With DFT (r2SCAN), we obtain for ZrSiO4 [I41/amd, tetragonal] an activation energy for hole hopping of 0.12 eV.